Simulation summary

The etch step (*Si)2(*SiF)SiF + ClF(g) → (*Si)2SiF2 + *SiClF (ClF breaking the Si-Si dimer bond) on F-terminated Si(100)-(2×1) (one F per dimer atom) (supercell cross-section 1.18 nm²) was studied in r2SCAN+rVV10 (remark: the molecule's second half may instead land elsewhere or escape), where its μ⊥(products adsorbed) − μ⊥(initial surface) per cell, positive toward the vacuum equals 0.08 e Å.
The etch step (*O)SiF3 + HF(g) + H2O(g) → *OH + H2O(g) + SiF4(g) (HF breaking the last Si-O back bond, with H2O as the proton's relay; once the site has reacted with 2 HF) on α-cristobalite SiO2(101) with 4.9 NH2 per nm² (supercell cross-section 1.63 nm²) was studied in r2SCAN+rVV10 (remark: the surface is metastable, as it has a lower form), where its Δμ per cell along the outward normal (final minus initial surface, any gaseous product removed) equals 0.13 e Å.
Within r2SCAN+rVV10, the etch step (*Ge)2(*GeH)Ge• + C2F6(g) → (*Ge)2(*GeH)GeF + CF3(CF2)(g) (the dangling bond taking F from C2F6) on H-terminated Ge(100)-(2×1) (one H per dimer atom) (supercell cross-section 1.28 nm²) is found to have a change in surface-normal dipole per cell at the TS vs. the pre-reaction surface (outward positive) of 0.00 e Å, a Hirshfeld charge of the reacting Ge in the TS of 0.10 e, a Hirshfeld charge of the reacting F in the TS of -0.19 e, a Hirshfeld charge of the reacting C in the TS of 0.22 e and a Δμ per cell along the outward normal (final minus initial surface, any gaseous product removed) of -0.20 e Å.